Calculations on tricarbonyl(trimethylenemethane)ruthenium adsorbed on a full inhibitor layer of pyridine (bound by pyridine + H* → C5H6N*; 1.4 per nm²) on OH-terminated amorphous TiO2 (4.1 OH nm⁻²) (supercell area of 1.46 nm²) with r2SCAN+rVV10 (remark: one patch of a glass that a learned potential made; the reference layer relaxed to a lower form) yield a shortest adsorbate–surface H–O distance (H of the adsorbate, O of the surface) of 2.42 Å, a z(Ru, precursor) − z(top heavy atom, undisturbed layer) of 0.8 Å and a net molecular charge in the adsorbed state (Bader partitioning) of -0.01 e.
Calculations on H2O adsorbed on a full inhibitor layer of methanesulfonic acid (bound by MeSO3H + OH* → CH3SO3* + H2O; 3.4 per nm²) on OH-terminated amorphous SiO2 (4.1 OH nm⁻²) (supercell area of 1.45 nm²) with r2SCAN+rVV10 (remark: one patch of a glass that a learned potential made; the slab has a lower form) yield a shortest adsorbate–surface H–O distance (H of the adsorbate, O of the surface) of 1.99 Å and a net molecular charge in the adsorbed state (Bader partitioning) of -0.01 e.
With r2SCAN+rVV10, we obtain for tetrakis(dimethylamido)hafnium adsorbed on a full inhibitor layer of butanethiol (bound by BuSH + OH* → C4H9S* + H2O; 4.1 per nm²), less one molecule per cell, on amorphous MoO3 with 4.1 OH per nm² (a model of molybdenum's native oxide) (1.46 nm² cell) (remark: one patch of a glass that a learned potential made) a shortest adsorbate–surface H–O distance (H of the adsorbate, O of the surface) of 2.33 Å, a z(Hf, precursor) − z(top heavy atom, undisturbed layer) of -0.4 Å and a net molecular charge in the adsorbed state (Bader partitioning) of 0.27 e.
With r2SCAN+rVV10, we obtain for bis(ethylcyclopentadienyl)ruthenium adsorbed on a full inhibitor layer of trimethoxy(propyl)silane (bound by Si(nPr)(OMe)3 + H* → SiC5H13O2* + CH4O; 2.0 per nm²), less one molecule per cell, on amorphous WO3 with 4.1 OH per nm² (a model of tungsten's native oxide) (1.46 nm² cell) (remark: one patch of a glass that a learned potential made) a shortest adsorbate–surface H–O distance (H of the adsorbate, O of the surface) of 2.47 Å, a z(Ru, precursor) − z(top heavy atom, undisturbed layer) of -0.7 Å and a net molecular charge in the adsorbed state (Bader partitioning) of 0.14 e.